Simulation summary

r2SCAN run on Mn5FeGe2 (P-4m2) finished: elastic shear modulus = 68 GPa, E = 162 GPa
r2SCAN run on Zr3TaOs3Si2 (P-62m) finished: elastic shear modulus = 98 GPa, E = 255 GPa
r2SCAN+U run on Sr2LaCo3O8 (Pbcm) finished: elastic shear modulus = 61 GPa, E = 160 GPa
r2SCAN run on Li3Fe4As3P (P4mm) finished: elastic shear modulus = 29 GPa, E = 72 GPa
PBEsol run on Co5Cu3Be6 (P4/mmm) finished: elastic shear modulus = 109 GPa, E = 275 GPa
r2SCAN run on Be3P2 (I41/amd) finished: elastic shear modulus = 77 GPa, E = 182 GPa
PBEsol run on Nb2MnB2 (P4/mbm) finished: elastic shear modulus = 191 GPa, E = 466 GPa
r2SCAN run on FeNi2 (Immm) finished: elastic shear modulus = 85 GPa, E = 225 GPa
r2SCAN+rVV10 run on Mo5S16 (P1) finished: elastic shear modulus = 17 GPa, E = 44 GPa
r2SCAN run on NaHF2 (R-3m) finished: elastic shear modulus = 10 GPa, E = 28 GPa
r2SCAN run on MnAlSi (I4mm) finished: elastic shear modulus = 147 GPa, E = 344 GPa
r2SCAN+U+rVV10 run on CuBeO2 (P42/mmc) finished: elastic shear modulus = 66 GPa, E = 178 GPa
r2SCAN+rVV10 run on Ba2Bi2O7 (Imma) finished: elastic shear modulus = 57 GPa, E = 147 GPa
PBEsol run on TiNb2Fe2Ru2Ga (P-4m2) finished: elastic shear modulus = 84 GPa, E = 225 GPa
r2SCAN run on SnPO3Cl3 (P-1) finished: elastic shear modulus = 6 GPa, E = 13 GPa
r2SCAN run on OsSb2O6 (P-1) finished: elastic shear modulus = 74 GPa, E = 177 GPa
r2SCAN+U run on Y2Co(SO4)2(TeO3)2 (P-1) finished: elastic shear modulus = 29 GPa, E = 73 GPa
r2SCAN run on MnTiN (P4/mmm) finished: elastic shear modulus = 118 GPa, E = 279 GPa
r2SCAN run on PrH3 (C2/m) finished: elastic shear modulus = 41 GPa, E = 104 GPa
r2SCAN+rVV10 run on NaCdAs (Pnma) finished: elastic shear modulus = 24 GPa, E = 61 GPa
r2SCAN run on Rb3Y2(AsO4)3 (C2/c) finished: elastic shear modulus = 35 GPa, E = 88 GPa
PBEsol run on Cr3Be3C (Fd-3m) finished: elastic shear modulus = 184 GPa, E = 438 GPa
r2SCAN run on BaCe2O2N2 (R-3m) finished: elastic shear modulus = 37 GPa, E = 101 GPa
r2SCAN run on MgZr3O4N2 (P1) finished: elastic shear modulus = 82 GPa, E = 213 GPa